Task: estimate the r2SCAN+SOC result for MnPdNiGa (space group I-4m2).
Answer: magnetic moment 1.13 Bohr magnetons per atom